| compound | space group | case | theory | remark | result |
|---|---|---|---|---|---|
| PdPb₂ (100) surface | I4/mcm | 17.2 Å film | DFT-LDA | - | density of states within about 0.2 eV of the Fermi energy 0.538 states/eV per atom |
| CrIr₃ | P6₃/mmc | - | DFT (PBEsol) | - | computed bandgap energy 0.00 eV |
| Sn2Si4CGe5 | R3 | - | DFT (PBEsol) | - | density of states within about 0.4 eV of the Fermi energy 0.169 states/eV per atom |
| Cu₅Si | Cm | Al at the Si position, 1 in 6 | PET-MAD-S 1.6 (machine-learned potential) | - | substitutional energy -0.46 eV |
| Zr6PtIn | Pm-3 | neutral Pt vacancy, 32-atom cell, from the pure elements | OFR2 | doubtful: it includes the strain energy of another functional's geometry | E_form 4.74 eV |
| Y₄ScAs₅ (001) surface | I4/m | 8.5 Å film | r2SCAN meta-GGA | - | computed bandgap energy 0.00 eV |
| Hf₄CoP (101) surface | P4/mcc | 8.1 Å film | DFT (PBEsol) | - | density of states within about 0.2 eV of the Fermi energy 0.931 states/eV per atom |
| Li2HfBr6 | P-31m | neutral Li vacancy, 27-atom cell | rev-vdW-DF2 | - | mean outward displacement of first-shell atoms from the defect site 0.026 Å; largest displacement magnitude among host-lattice atoms 0.039 Å |
| Ba₂RuN₂ | I4/mmm | neutral N-site vacancy, 25-atom cell | SCAN+rVV10 | - | total magnetization of the cell 3 μ_B; largest atomic spin magnetic moment 1.301 μ_B |
| GeSi5 | R3 | neutral Ge vacancy (site 2 of 2), 48-atom cell | r2SCAN meta-GGA | doubtful | total magnetization of the cell 0.248 μ_B; largest atomic spin magnetic moment 0.020 μ_B |
| YRh2Sn | I4/mmm | - | MACE-MPA-0 (machine-learned potential) | doubtful: it relaxed to a cell whose proportions differ from the given one's by over 8% | frequency of the lowest Γ-point optical mode (negative values denote imaginary frequencies) 119.7 cm^-1 |
| Ni₂Ge | P6₃/mmc | Zn at the Ge position, 1 in 12 | TM | doubtful: it includes the strain energy of another functional's geometry | substitutional energy 0.47 eV |
| LuPtP (11-20) surface | P-6m2 | 8.1 Å film | HSE06 hybrid DFT | doubtful: it includes the strain energy of another functional's geometry | specific surface energy 1.49 J m-2 |
| rhombohedral Y2Fe17N3 | R-3m | neutral Fe vacancy (site 2 of 4), 44-atom cell, from the pure elements | r2SCAN+rVV10 | doubtful: it includes the strain energy of another functional's geometry | E_form 2.15 eV |
| D88 Ti₅Si₃ | - | Na at the Ti position (15-fold site), 1 in 20 | r2SCAN meta-GGA | - | density of states within about 0.4 eV of the Fermi energy 0.631 states/eV per atom |
| TaGa₂Al (100) surface | I4/mmm | 7.6 Å film | r2SCAN meta-GGA | - | density of states within about 0.2 eV of the Fermi energy 0.455 states/eV per atom |
| BaCoNiP2 | I-4m2 | (100) surface, 5.7 Å film | r2SCAN meta-GGA | - | ⟨d_NN⟩ 2.363 Å; slab thickness between the outermost nuclei 4.345 Å; minimum distance between any two atoms 2.077 Å |
| Fe6Ga2Al | C2/m | (100) surface, 5.9 Å film | HSE06 hybrid DFT | - | workfunction 3.78 eV |
| Ba₂MnB₂O₆ | C2/m | - | HISS | not the ground state | largest atomic spin magnetic moment 4.487 μ_B |
| Al₈P₅Bi₃ | Pm | - | LC-ωPBE | - | computed bandgap energy 4.55 eV |
| orthorhombic YbF₃ (010) surface | - | 6.8 Å film | DFT (PBEsol) | - | ⟨d_NN⟩ 2.186 Å; slab thickness between the outermost nuclei 5.827 Å; minimum distance between any two atoms 2.159 Å |
| Mg₂Rh₉Zn | P4/mmm | Cu at the Rh position (site 1 of 4), 1 in 36 | r2SCAN meta-GGA | - | density of states within about 0.4 eV of the Fermi energy 1.031 states/eV per atom |
| K2NaIrCl6 | I4/m | S substituting for Cl (2-fold site), 1 in 18 | ωB97X | doubtful: the run may have ended in a false, metastable or unconverged electronic or spin state | computed widest DOS gap near the Fermi level E_F 2.663 eV; computed gap between the highest occupied and lowest unoccupied levels 0.000 eV |
| Rb2AuCl | R-3m | S substituting for Cl, 1 in 7 | HSE06 hybrid DFT | - | computed widest DOS gap near the Fermi level E_F 1.978 eV; computed gap between the highest occupied and lowest unoccupied levels 1.147 eV; total magnetization of the cell 1 μ_B |
| Ag₅Cu₂ | C2/m | neutral Ag-on-Cu antisite defect, 35-atom cell, Cu-rich | DFT (PBEsol) | - | E_form -0.02 eV |
| AlSCl | C2/m | Te at the S position, 1 in 12 | HSE06+D3(BJ) | - | computed widest DOS gap near the Fermi level E_F 4.449 eV; computed gap between the highest occupied and lowest unoccupied levels 4.449 eV |
| IrBiO4 | P21/c | (001) surface, 3.7 Å film | vdW-DF-cx | doubtful: it includes the strain energy of another functional's geometry | specific surface energy 0.94 J m-2 |
| LaAs₅ | P2₁/m | Pb at the As position (5-fold site), 1 in 30 | vdW-DF | doubtful: it includes the strain energy of another functional's geometry | substitutional energy 0.48 eV |
| La5Ga4Al | P4/mmm | neutral Ga vacancy (site 1 of 2), 40-atom cell | r2SCAN meta-GGA | - | mean outward displacement of first-shell atoms from the defect site -0.035 Å; largest displacement magnitude among host-lattice atoms 0.068 Å |
| InSbSSe₂ | - | neutral Se-site vacancy (next to 3 Sb) in a sheet, 35-atom cell | r2SCAN meta-GGA | doubtful | CBM depth below vacuum 4.40 eV |
| Ta4AlGe | I422 | neutral Ta vacancy, 24-atom cell, from the pure elements | optB88-vdW | doubtful: it includes the strain energy of another functional's geometry | E_form 2.26 eV |
| Fe8Al | I4/mmm | - | DFT (PBEsol) | - | density of states within about 0.4 eV of the Fermi energy 1.005 states/eV per atom; electron spin polarization in an energy window around E_F 25.37 %; largest atomic spin magnetic moment 2.139 μ_B |